First-principles data

| crystal | symmetry | system | functional | d_min(Cl–Al), q = +1 [Å] | d_min(Cl–Al), q = -1 [Å] |
|---|---|---|---|---|---|
| ordered In0.25Al0.75As | P-43m, no. 215 | chlorine interstitial, ordered alloy | DFT-r2SCAN | 2.22 | 2.39 |